First-principles data

With PBEsol, we obtain for a two-dimensional structure of WMoS$_{4}$ a conduction band minimum below the vacuum level of 3.98 eV.